{"compound": "orthorhombic WVS₄", "space_group": "Pmmn, #59", "system": "two-dimensional (2D) nanosheet, 1 layer", "method": "rev-vdW-DF2", "average nearest-neighbor distance [Å]": 2.367, "height difference Δz between the highest and lowest atoms [Å]": 3.060, "a-axis lattice constant [Å]": 3.168, "b lattice parameter [Å]": 5.502}